Calculated properties

PBEsol predicts that substitutional Ti (for Cu) at the Al-terminated θ-CuAl₂ (001) ‖ TiN (001) coincidence-site interface (area per solute 0.72 nm², supercell with 1:4 surface cells, rotation angle 0°, in-plane strains in TiN of 0.3% and 0.3%) (remark: the same calculation in r2SCAN missed its lab check; an idealized interface, with no sites tried inside the TiN; may depend strongly on the coverage) has a Rice-Wang ΔW_sep per solute, solute retained on the cleaved CuAl₂ surface (< 0 embrittling) of 0.21 eV.
PBEsol gives a single In adatom on Hf(0001) (remark: the same calculation in r2SCAN+rVV10 missed its lab check on metal adatoms) an adatom adsorption energy E_ads (gas-phase atom as zero, negative if bound) of -3.214 eV.
r2SCAN predicts that C_S-C_S in 2H-tungsten disulphide (space group No. 194) (2H polytype, at the measured lattice, charge -2, D3h symmetry, local vibrational mode: the highest of 5, shared by the defect's C and C, 2-fold degenerate) has a harmonic vibrational frequency shift on substituting ¹³C for both ¹²C atoms of the defect of -27.0 1/cm.
HSE06 gives a C vacancy with added 3 H near the interface of SiO2 on the polar faces of 4H-SiC (3.8 Å deep in 4H-SiC, interface 1, Si-face (0001) 4H-SiC/SiO₂) (remark: one site in one model; shallow levels aren't counted) a lowest-formation-energy charge state with the Fermi level at the valence band edge of 4H-SiC of 1 e and a stable charge state for E_F at the 4H-SiC conduction band minimum of -1 e.
r2SCAN gives the Heᵢ defect in Ti₅Si₃ (pentatitanium trisilicide) (space group No. 193) (most stable position, He coordination: 3 Ti) a lowest of the three local vibrational mode energies of He (host atoms fixed) of 39 meV, a ħω_2 of He in the frozen host (ω_1 ≤ ω_2 ≤ ω_3) of 62 meV and an energy of the highest of the three local vibrational modes of He in a frozen host lattice of 62 meV.
LAK on r2SCAN geometries gives a Zn atom (bonded to 4 O; 3.53 Å from the defect) at an O vacancy holding two H (charge 0; as two H on metals; the missing O was bonded to 3 Ga; nearest metals Ga at 1.7 Å, Ga at 1.9 Å, Ga at 2.3 Å, Ga at 3.3 Å and Ga at 3.4 Å) in Ga-Zn-O in the amorphous phase (Ga:Zn at. ratio 5:1) (remark: such values missed their lab check; a learned potential made the glass) a QCC C_Q for Zn-67 of 14.2 MHz.
CCSD(T)//ωB97X-D3(BJ) gives the gas-phase dissociation LaH(NMe2)2 → La(NMe2)2 + H (remark: not checked against measurements) a bond dissociation energy at 0 K of 2.85 eV.
ωB97M-V/SMD//B3LYP-D4 gives OH⁻ attack on an In(OH)₂(H₂O)-PH₂ cluster representing InP with In–P bond rupture in aqueous medium (1 further explicit water, etchant at 1 mol/L, a second alternative to the lowest path found, hydrolysis) (remark: this method missed its lab check; the metal has fewer neighbors than in many solids, so may react far more easily than its film; the metal may hold too few waters; with so few waters the barrier may be far off; ωB97M-V's barriers on metals are below measured ones) an activation free energy at 25 °C (largest rise from the reactants or any earlier minimum) of 122.8 kJ mol⁻¹.
HSE06 gives Al on Si's site in ZrSiO4 (space group I41/amd) (net spin 1 μB at charge 0 and 0 μB at charge -1) (remark: the same atoms are lower as another defect; such values missed their lab check) an effective phonon frequency ħΩ for charge state 0 in the 0/-1 configuration coordinate diagram of 35 meV, a ΔE_rel at q = -1, initial geometry q = 0 of 1.35 eV, a Huang–Rhys factor in charge state -1, starting from the geometry of charge state 0 of 28, an effective phonon frequency ħΩ for charge state -1 in the 0/-1 configuration coordinate diagram of 42 meV and an emission bandwidth at 0 K for electron capture by a center of charge 0 of 0.63 eV.
RPBE//rev-vdW-DF2 gives the reaction Si2H6* → 2 SiH3* on Ni/Si-terminated NiSi(111) precovered with 1.9 (Cp) per nm² (1.54 nm² of surface per periodic cell) (remark: only an estimate, as no saddle converged; it binds differently on the clean surface; the clean surface's cell may differ in width) a difference in gas-referenced transition-state energy between the covered and clean surfaces (covered − clean) of -0.12 eV.
PBEsol at r2SCAN's lattice predicts that Si_As-Liᵢ in GaAs (gallium(III) arsenide) (0 charge state, C_3v configuration) has a d(Li–Si) at the defect (64-atom host supercell, 1 k-point) of 2.472 angstrom and a mean Si–Ga distance over 4 neighbors of the defect Si atom in a 64-site cell with one k-point of 2.403 angstrom.
RPBE//r2SCAN+rVV10 gives the removal of one surface atom as HfF(g) on F/HfN(100) with 9.8 F atoms nm⁻² adsorbed on the originally clean surface (simulation cell with a 0.81 nm² cross-section parallel to the surface) (remark: not checked against measurements; a rebuilt layer, which a real surface needn't reach; an upper bound; r2SCAN+rVV10's magnetism here may be an artefact) a removal energy at the easiest site found, with any ligands taken from the surface of 6.28 eV.